crystal & system & theory & remark & result \\
\hline
an adlayer of Me-amd on Ni/Si-terminated NiSi(111) & 1.16 nm² cell, Me-amd: N,N'-dimethylacetamidinate & optB88-vdW//rev-vdW-DF2 & not checked against measurements; a forced packing, past saturation & mean formation energy per adsorbate (4.3 per nm², against CH4(g), NH3(g) and H2(g)) 3.49 eV; mean formation energy per adsorbate (5.2 per nm², against CH4(g), NH3(g) and H2(g)) 4.20 eV \\
gaseous CoF(NH2) & name: amidofluorocobalt & ωB97M-V//ωB97X-D3(BJ) & a ground state's spin is unsure & change in the cation's energy on relaxing from the neutral's geometry -0.14 eV \\
orthorhombic Hf0.5Zr0.5O2(100) film on an amorphous SiO2 substrate & mean line of the regular Zr atoms inside the orthorhombic Hf0.5Zr0.5O2 in a stack & PBEsol ΔSCF on HSE06 geometries & one small model of the interface; the alloy is an ordered stand-in & difference of the Zr 3d binding energy from that of gaseous ZrF4 (the solid's counted from the valence band maximum of orthorhombic Hf0.5Zr0.5O2, and the gas's from the vacuum level) -10.85 eV \\
the gas-phase dissociative electron attachment e⁻ + CHI3 → CHI2⁻ + I & - & CCSD(T)//ωB97X-D3(BJ) & not checked against measurements & thermochemical threshold energy at 0 K -0.07 eV \\
reaction CH2C(O)CHC(CH2)O* + O* → CH2C(O)CHC(CH)O* + OH* on the Ru(0001) surface & - & rev-vdW-DF2 & - & C-H distance in the transition state (breaking bond) 1.56 Å; H-O distance in the transition state (forming bond) 1.12 Å; magnitude of the transition state's imaginary frequency (rigid slab) 853 cm-1; net Bader charge on the adsorbate in the transition state -1.74 e; zero-point correction to the forward barrier -0.18 eV \\
hydroxylated anatase TiO2(001) surface (4.7 terminal OH/nm²) & surface Ti atom (bonded to 6 O; 1.4 Å below the adsorbate-free surface's top heavy atom) beside the adsorbed product of the step O-Ti(OiPr)3* + H2O → O-Ti(OH)(OiPr)2* + iPrOH (earlier: Ti(OiPr)4 binds at O-H and loses OiPr as iPrOH), at a coverage of 0.78/nm² & PBEsol ΔSCF on r2SCAN+rVV10 geometries & its lab check passed, but had no case like this; the real surface's full reconstruction is left out; its calibration, in a metal, may not carry over; the product may have lower forms; less sure for a transition metal in a compound & core-level Ti 2p3/2 binding energy (from the vacuum level of the adsorbate-free surface, calibrated to one measured line) 462.75 eV \\
N_O defect in a-Ga-Zn-O (Ga/Zn = 2/1) & O site, d(Ga–O) = 1.84, 1.86, 1.89 Å in the defect-free cell & DFT-r2SCAN & a learned potential made the glass; not checked against measurements, and a related check on crystals missed; one site in one model & reaction energy of filling the O vacancy (negative if favourable) (from ½N2, charge 0 when empty and -1 when filled, Fermi level at the conduction band minimum) -0.93 eV; reaction energy of filling the O vacancy (negative if favourable) (from ½N2, charge +2 when empty and -1 when filled, Fermi level at the conduction band minimum) -1.71 eV \\
amorphous SiO2 with 2.1 OSiMe3 and 2.1 OH per nm² & O atom (in C2H4O2; bonded to H and C; donating an H bond to O) of reacted acetic acid (turned into C3H7O2 (with CH3 from the slab, on Si)), at a coverage of 0.69/nm² & r2SCAN on r2SCAN+rVV10 geometries & one small patch, and a learned potential made the glass; the surface is metastable, as it has a lower form; other products may be lower & Bader charge of O (ground state) -1.22 e; Bader charge of O (with the core hole, counting its charge) -0.75 e; adsorbate's gain of Bader electrons with the core hole (which overstates the charge transfer) 0.27 \\